Mg2Zn3S4O (C2, monoclinic); r2SCANh; E_mix (ref. Mg2Zn3O5 and Mg2Zn3S5, both C2) 24.24 meV/atom